Computed values

At the r²SCAN+rVV10 level, the reaction Zr-O + NH3 → Zr-NH2 + H-O of one molecule with one Zr-O bond in glassy ZrO2 (one typical bond, r = 2.02 Å, θ(Zr–O–Zr) = 107°/145° to it, nearest neighbors of attacked Zr: 7 O, of leaving O: 3 Zr) (remark: a learned potential made the glass; other bonds change too) shows a change in zero-point energy on forming the prereaction complex from the gas-phase molecule and the empty glass of 0.17 eV.

At the r²SCAN+rVV10 level, the reaction Si-O + H2 → Si-H + H-O of one molecule with one Si-O bond in phosphosilicate glass (P/Si molar ratio 0.125, simulated as Si32P4O74) (attack at the Si of one SiO4 unit, 1.62 Å bond taken as typical, leaving O shared by 2 Si with a bridging angle of 137°) (remark: the glass is a bond-switching model) shows a change in zero-point energy on forming the prereaction complex from the gas-phase molecule and the empty glass of 0.09 eV, a zero-point energy correction to the transition-state energy relative to the free gas and the empty glass of 0.12 eV and a ZPVE contribution to the reaction energy ΔE_r (w.r.t. the gas-phase reactant and guest-free glass) of 0.26 eV.

At the r²SCAN+rVV10 level, the reaction Si-O + H2O → Si-OH + H-O of one molecule with one Si-O bond in Si27C18O45H54 model of porous organosilicate glass (SiCOH) with two methyls for every three silicon atoms (single typical site: bond length 1.63 Å, Si under attack with 3 O and 1 C neighbors, departing O with 2 Si neighbors and a bond angle of 133°) (remark: the glass is a bond-switching model) shows a change in zero-point energy on forming the prereaction complex from the gas-phase molecule and the empty glass of 0.09 eV, a zero-point energy correction to the transition-state energy relative to the free gas and the empty glass of 0.00 eV and a ZPVE contribution to the reaction energy ΔE_r (w.r.t. the gas-phase reactant and guest-free glass) of 0.11 eV.

At the r²SCAN+rVV10 level, the reaction Si-C + H2 → Si-H + H-C of one molecule with one Si-C bond in hydrogenated amorphous silicon-carbon alloy (a-SiC:H) with 42 at.% H (model composition Si40C44H60) (at one 1.97 Å bond picked for a low transition state, with the attacked Si bonded to 3 C and 1 Si, and the leaving C to 2 H and 2 Si at angles of 103°, 110° and 130° to the bond) (remark: the glass is a bond-switching model) shows a change in zero-point energy on forming the prereaction complex from the gas-phase molecule and the empty glass of 0.15 eV and a ZPVE contribution to the reaction energy ΔE_r (w.r.t. the gas-phase reactant and guest-free glass) of 0.28 eV.

At the r²SCAN+rVV10 level, the reaction Si-O + HF → Si-F + H-O of one molecule with one Si-O bond in glassy SiO2 (single reaction site picked for a low TS: breaking bond 1.63 Å, first shell of attacked Si 4 O, first shell of leaving O 2 Si, angle at leaving atom 125°) (remark: a learned potential made the glass) shows a change in zero-point energy on forming the prereaction complex from the gas-phase molecule and the empty glass of 0.07 eV, a zero-point energy correction to the transition-state energy relative to the free gas and the empty glass of -0.01 eV and a ZPVE contribution to the reaction energy ΔE_r (w.r.t. the gas-phase reactant and guest-free glass) of 0.10 eV.

According to r²SCAN+rVV10, the reaction Si-H + CH3OH → Si-OCH3 + H2 of one molecule with one Si-H bond in hydrogenated amorphous SiCN with 39 atomic percent hydrogen (simulated as Si36N22C28H54) (r(Si–H) = 1.5 Å, one bond selected for low E_TS, attacked Si CN = 2 (H) + 1 (N) + 1 (C), leaving H CN = 1 (Si)) (remark: the glass is a bond-switching model) has a change in zero-point energy on forming the prereaction complex from the gas-phase molecule and the empty glass of 0.03 eV, a zero-point energy correction to the transition-state energy relative to the free gas and the empty glass of -0.08 eV and a ΔE_ZPE for the reaction of the free gas with the empty glass, with the by-product removed to the gas phase of -0.18 eV.

According to r²SCAN+rVV10, the reaction Si-Si + H2 → Si-H + H-Si of one molecule with one Si-Si bond in hydrogenated a-Si containing 10 atomic percent hydrogen (represented by H12Si108) (at one representative 2.33 Å bond, attacked Si coordinated to 4 Si, leaving Si coordinated to 4 Si at 89°, 111° and 134° to that bond) (remark: a learned potential made the glass; some cells of the glass have a lower form) has a change in zero-point energy on forming the prereaction complex from the gas-phase molecule and the empty glass of 0.03 eV and a ZPVE contribution to the reaction energy ΔE_r (w.r.t. the gas-phase reactant and guest-free glass) of 0.14 eV.

At the r²SCAN+rVV10 level, the reaction Si-OH + HCl → Si-Cl + H2O of one molecule with one Si-OH bond in a-SiO2 with OH:Si = 1:6 (Si36O75H6 cell) (one representative site: d(Si–O) = 1.62 Å, ∠Si–O–H = 115°, attacked Si neighbors 4 O, leaving O neighbors 1 H + 1 Si) (remark: the glass is a bond-switching model) shows a change in zero-point energy on forming the prereaction complex from the gas-phase molecule and the empty glass of 0.07 eV and a ΔE_ZPE for the reaction of the free gas with the empty glass, with the by-product removed to the gas phase of 0.04 eV.

According to r²SCAN+rVV10, the reaction Si-O + HF → Si-F + H-O of one molecule with one Si-O bond in glassy Si2N2O (scissile bond of 1.63 Å chosen to give a low-energy transition structure, attacked Si center bearing 3 O and 1 N, departing O 2-fold coordinated by Si with a bond angle of 120°) (remark: a learned potential made the glass) has a change in zero-point energy on forming the prereaction complex from the gas-phase molecule and the empty glass of 0.07 eV.

According to r²SCAN+rVV10, the reaction B-C + H2 → B-H + H-C of one molecule with one B-C bond in amorphous SiBCN (hydrogen content 8 at.%, cell composition Si28B24N54C8H10) (for a single site chosen for its low-energy transition state, bond length 1.72 Å, the B under attack bound to 1 N and 2 C and the departing C to 4 B, B–C–B angles to the bond 87°, 109° and 119°) (remark: the glass is a bond-switching model; this glass's gap and easiest reactions may be those of defects) has a change in zero-point energy on forming the prereaction complex from the gas-phase molecule and the empty glass of 0.04 eV and a ZPVE contribution to the reaction energy ΔE_r (w.r.t. the gas-phase reactant and guest-free glass) of 0.28 eV.

At the r²SCAN+rVV10 level, the reaction Si-O + HF → Si-F + H-O of one molecule with one Si-O bond in OSG network (SiCOH) of composition Si22C22O33H66 with as many CH3 groups as silicon atoms (single typical site: bond length 1.63 Å, Si under attack with 3 O and 1 C neighbors, departing O with 2 Si neighbors and a bond angle of 148°) (remark: the glass is a bond-switching model) shows a change in zero-point energy on forming the prereaction complex from the gas-phase molecule and the empty glass of 0.08 eV and a ZPVE contribution to the reaction energy ΔE_r (w.r.t. the gas-phase reactant and guest-free glass) of 0.10 eV.

At the r²SCAN+rVV10 level, the reaction Si-C + H2 → Si-H + H-C of one molecule with one Si-C bond in Si32C16O48H32 supercell representing OSG (SiCOH) with one CH2 bridge per three oxygen bridges (at a typical Si–C linkage of 1.88 Å, target Si bonded to 2 O and 2 C, leaving C to 2 H and 2 Si, with Si–C–X angles of 107°, 108° and 118°) (remark: the glass is a bond-switching model) shows a change in zero-point energy on forming the prereaction complex from the gas-phase molecule and the empty glass of 0.04 eV and a ZPVE contribution to the reaction energy ΔE_r (w.r.t. the gas-phase reactant and guest-free glass) of 0.29 eV.